* KLuMnS3 (space group Cmcm): DFT-HSE06 theoretical band gap 3.24 eV
* C6H16BrN (space group P2_1): r2SCAN+rVV10 electrons per atom (filled shells, Br 4p) 5.7, band centre from the valence band top (filled shells, Br 4p) -0.17 eV
* Sc2InSi2 (space group P4/mbm): DFT-r2SCAN (remark: metallic, and in good metals electrons carry most of the heat) bulk over shear modulus 1.56, longitudinal sound speed 6.12 km/s, transverse sound speed 3.60 km/s, mean sound speed 3.99 km/s, Debye temperature 448 K, minimum lattice thermal conductivity 1.1 W/(m K)
* ScGaAl6 (space group Cmmm): DFT-r2SCAN colour CIELAB (L*) 90, colour CIELAB (a*) -1, colour CIELAB (b*) -1, colour CIELAB (C*) 1
* Sr3Ni2As3 (space group Cmcm): DFT-r2SCAN interband ε2 (3 eV) 7.3, interband ε2 (5 eV) 7.1
* CeTh4O10 (space group R-3m): DFT-r2SCAN formation energy -4.09 eV/atom
* Ni3Cu (space group P-6m2): DFT-r2SCAN volume 10.8 Å³/atom
* Y3CuIn5 (space group P-62m): DFT-r2SCAN shear modulus 34.8 GPa, Young's modulus 89.5 GPa, Poisson ratio 0.29, density 6.97 g/cm³, hydrostatic bulk modulus 69.6 GPa, universal anisotropy index 0.88